Simulation summary

Ni(tmeda)Cl2(ads) + AlI3(ads) → Ni(tmeda)Cl(ads) + AlClI3(ads) on NiAl(100) with Al termination, tmeda: tetramethylethylenediamine by harmonic transition-state theory on r²SCAN+rVV10//rev-vdW-DF2 (remark: the same calculation in rev-vdW-DF2 missed its lab check on barriers; an adsorbate has partly split; the barrier may be far too high, as the path may not begin at the reactant's lowest pose; only an estimate, as no saddle converged; further bonds break past the saddle) -> log10(k_rev/s⁻¹) at 300 °C, per site at unit coverages 6.1
hydrogen interstitial (H_i) in amorphous In-Al oxide with In:Al = 2:1, electron chemical potential at the CBM, ½H2 as the reservoir by hybrid DFT (HSE06) (remark: a learned potential made the glass; not checked against measurements; some of its traps are shallow in r2SCAN, and may ionise in a larger cell) -> site-to-site variation (standard deviation) of ΔHf for the defect with charge -1 0.42 eV
180-degree domain wall lying in (010) in ferroelectric Pca21 HfO2, tetragonal mode keeps its sign, polar-layer registry maintained, lattice strain of 0% in a and +3% in b, normal to the polar direction by DFT (r2SCAN) (remark: not checked against measurements; the functionals may have ended in unlike forms of the wall) -> domain wall energy per unit area 274.5 mJ/m²
beta-Ga2O3 (space group C2/m), interstitial C, charge +4, no free-carrier scattering, 1e20 defects/cm³ by HSE06 (partly with r²SCAN force constants) + T-matrix and Boltzmann transport (remark: the same calculation in r2SCAN missed its lab check on dopants that give free carriers; the defect's scattering is probably a little low; the longest shear waves are probably too slow; rough, as a distortion around the defect is nearly unstable) -> average inverse relaxation time for phonon-defect scattering at 1 THz 290 ns⁻¹
amorphous Ga-Zn mixed oxide with a molar Ga-to-Zn ratio of 1:2, Ga atom (bonded to 4 O; 1.92 Å from the defect) at an O vacancy (charge +2; the missing O was bonded to 1 Ga and 2 Zn; nearest metals Zn at 1.8 Å, Ga at 1.9 Å, Zn at 2.2 Å, Ga at 3.1 Å and Zn at 3.4 Å) by DFT (r2SCAN) (remark: such values missed their lab check; a learned potential made the glass; includes a lasting rearrangement of the glass) -> quadrupole interaction constant C_Q of the ⁷¹Ga nucleus -29.7 MHz, ηQ 0.66
Al3 Ga1 P4 (space group P-43m, cubic), Pt dopant on an Al site (Pt_Al), ordered structure, atoms exchanged with the bulk elements by hybrid DFT (HSE06) (remark: a hybrid suits this metal reservoir poorly; not checked against measurements) -> energy of defect formation with the Fermi level at the gap centre 2.43 eV, lowest-formation-energy charge state at midgap 0.00 e, formation energy in the +2 charge state with the Fermi level at the valence band maximum 1.78 eV, formation energy in the +1 charge state with the Fermi level at the valence band maximum 1.79 eV, formation energy in the 0 charge state with the Fermi level at the valence band maximum 2.43 eV, formation energy in the -1 charge state with the Fermi level at the valence band maximum 3.65 eV
wurtzite GaN (space group P63mc), Ca on Ga's site next to a vacancy of Ga, net spin 2 μB at charge +2 and 1 μB at charge +1 by HISS + one-dimensional multiphonon theory with HSE06 coupling (remark: the same atoms are lower as another defect; such values missed their lab check badly, and real capture can be far faster) -> direct multiphonon hole capture cross-section at room temperature, charge state +1 4.7e-17 cm²
initially clean rutile SnO2(110) with 4.7 adsorbed HBr molecules per nm², removal of one surface atom as H2O(g), surface area of 1.29 nm² per cell by rev-vdW-DF2//r²SCAN+rVV10 (remark: not checked against measurements; an upper bound; sensitive to the slab's thickness) -> lowest removal energy found among the sites, with any ligands supplied by the surface 1.43 eV
bixbyite In2O3 (space group Ia-3, cubic), Mg dopant on an In site paired with a Mo dopant on an In site (Mg_In–Mo_In), +2 charge state, at the In site coordinated by 6 O (2.18 Å) and the one coordinated by 6 O (2.13–2.23 Å) by DFT (r2SCAN) (remark: such values missed their lab check, which had only other elements) -> initial-state ΔBE(In 3d) vs. defect-free crystal (single atom at r = 2.9 Å from defect center) 0.74 eV, initial-state ΔBE(In 3d) vs. defect-free crystal (single atom at r = 3.6 Å from defect center) 0.83 eV, initial-state ΔBE(In 3d) vs. defect-free crystal (single atom at r = 4.0 Å from defect center) 0.88 eV, initial-state ΔBE(In 3d) vs. defect-free crystal (single atom at r = 4.3 Å from defect center) 0.34 eV, initial-state ΔBE(In 3d) vs. defect-free crystal (single atom at r = 4.4 Å from defect center) 0.35 eV, initial-state ΔBE(In 3d) vs. defect-free crystal (single atom at r = 4.9 Å from defect center) 0.27 eV
product complex (PC) for the ligand exchange IrCl3(g) + Al(C2H5)3(g) → Ir(C2H5)Cl2(g) + Al(C2H5)2Cl(g), triplet electronic state by ωB97M-V//ωB97X-D3(BJ) (remark: not checked against measurements; strong spin-orbit coupling is left out) -> 298 K enthalpy referenced to the isolated reactants -306.5 kJ/mol
the gas-phase ligand exchange Pt(CH3)2(cod) + Al(C2H5)3 → Pt(C2H5)(CH3)(cod) + Al(C2H5)2(CH3), cod: 1,5-cyclooctadiene by r²SCAN-D4//ωB97X-D3(BJ) (remark: not checked against measurements) -> enthalpy change of the reaction at 298 K -9.4 kJ/mol
gaseous PMe2(SMe), name: (methanethiolato)dimethylphosphine by binary-encounter-Bethe (BEB) theory on G0W0 levels//ωB97X-D3(BJ) (remark: this method missed its lab check) -> total electron ionization (EI) cross-section maximum 17.9 Å²